adsorbate-free cubic-phase TaN(100) with structural distortion, surface Ta atom (bonded to 5 N, and to S of the adsorbate; 0.6 Å below the adsorbate-free surface's top heavy atom; one of 2 alike) beside reacted H2S (split into SH (on Ta) and H (on Ta)), at a coverage of 0.65/nm² by RPBE ΔSCF on r2SCAN+rVV10 geometries (remark: its lab check passed, but had no case like this; the thin slab distorts; the surface is metastable, as it has a lower form; the slab is probably too thin, so it may be 0.4 eV off; other products may be lower) -> ΔBE(Ta 4f7/2) vs. the substrate peak -0.30 eV